{"formula": "Ge3SO6", "sg": "P21/m", "xc": "MACE-MPA-0 (machine-learned potential)", "remark": "doubtful: it includes the strain energy of another functional's geometry", "ΔHf [eV/atom]": -1.3}
{"formula": "Ba3ZrTi2O9", "sg": "P4mm", "xc": "r²SCAN", "ΔHf [eV/atom]": -3.5}
{"formula": "CdAs", "sg": "Pbca", "xc": "PET-OMAD-S (machine-learned potential)", "ΔHf [eV/atom]": 0.0}
{"formula": "Hg3S2Se", "sg": "Imm2", "xc": "r2SCAN+D3(BJ)", "ΔHf [eV/atom]": -0.3}
{"formula": "Mo6AlGa", "sg": "Pm-3", "xc": "PBE", "ΔHf [eV/atom]": -0.2}
{"formula": "Ag3CdNiSe4", "sg": "P-43m", "case": "FM", "xc": "LAK", "ΔHf [eV/atom]": -0.2}
{"formula": "EuHgCl4", "sg": "I41/a", "xc": "PBE+U", "ΔHf [eV/atom]": -1.9}
{"formula": "Ti2NbN3", "sg": "Pmmn", "xc": "rev-vdW-DF2", "ΔHf [eV/atom]": -1.8}
{"formula": "RuIrCo2", "sg": "C2/m", "xc": "r²SCAN", "remark": "doubtful: it includes the strain energy of another functional's geometry", "ΔHf [eV/atom]": 0.1}
{"formula": "Sn2GeSi", "sg": "Pm", "xc": "PET-OMat-S (machine-learned potential)", "ΔHf [eV/atom]": 0.1}
{"formula": "B4N3As", "sg": "Pmm2", "xc": "LDA", "ΔHf [eV/atom]": -0.4}
{"formula": "ScRh6C2S2", "sg": "Pm", "xc": "BLYP", "ΔHf [eV/atom]": -0.2}
{"formula": "ScNbS4", "sg": "P-6m2", "xc": "PBE+D3(BJ)", "ΔHf [eV/atom]": -1.2}
{"formula": "TiWCo6", "sg": "P-6m2", "xc": "PET-OMat-S (machine-learned potential)", "ΔHf [eV/atom]": -0.2}
{"formula": "2H-SiC", "sg": "P63mc", "measured": "SiC (cubic, beta, F-43m): formation enthalpy = -65.3 kJ/mol (298.15 K)", "xc": "optB88-vdW", "remark": "doubtful: it includes the strain energy of another functional's geometry", "ΔHf [eV/atom]": -0.3}
{"formula": "CSi3", "sg": "Cm", "xc": "r²SCAN", "remark": "doubtful: it includes the strain energy of another functional's geometry", "ΔHf [eV/atom]": 0.5}
{"formula": "K3NiFeO4", "sg": "Cmcm", "xc": "PBE+U", "ΔHf [eV/atom]": -1.5}
{"formula": "Mg3CdZn2O6", "sg": "P3m1", "xc": "SevenNet-l3i5 (machine-learned potential)", "ΔHf [eV/atom]": -1.9}
{"formula": "Nd3Ni2Al2Ge", "sg": "Cmcm", "xc": "PBE", "ΔHf [eV/atom]": -0.6}
{"formula": "Sn2Si4C3Ge3", "sg": "P3m1", "xc": "PET-MAD-S 1.6 (machine-learned potential)", "remark": "doubtful: it includes the strain energy of another functional's geometry", "ΔHf [eV/atom]": 0.4}
{"formula": "W3MoSi8", "sg": "C2/m", "xc": "PBE", "remark": "doubtful: it includes the strain energy of another functional's geometry", "ΔHf [eV/atom]": -0.3}
{"formula": "WZrS4", "sg": "C2", "xc": "MACE-MPA-0 (machine-learned potential)", "ΔHf [eV/atom]": -0.7}
{"formula": "KCaZrTaO6", "sg": "F-43m", "xc": "PBEsol", "ΔHf [eV/atom]": -3.0}
{"formula": "AuCdIn8", "sg": "C222", "xc": "RPBE", "ΔHf [eV/atom]": 0.0}